crystal; space group; functional; remark; structural energy difference relative to the Pmma form [meV/atom]
MoPd; R-3m; optB88-vdW; doubtful: it includes the strain energy of another functional's geometry; 113.3